First-principles data

| crystal | space group | case | theory | remark | result |
|---|---|---|---|---|---|
| Ga$_2$AlPAs$_2$(010) surface | Imm2 | 17.8 Å film | HLE16 | - | ionization energy 6.5 eV |
| Au2Cu | P-62m | - | DFT-LDA | - | D(E) averaged from about 0.4 eV below to about 0.4 eV above E$_F$ 0.301 states/eV per atom |
| Mg$_3$HgTe$_3$Se | R3m | - | MS2 | doubtful: it includes the strain energy of another functional's geometry | enthalpy of formation -0.8 eV/atom |
| cubic Cs2ThI6 | Fm-3m | (1 1 1) facet, thickness t = 6.9 Å | HSE03 | - | theoretical smallest direct gap 4.059 eV |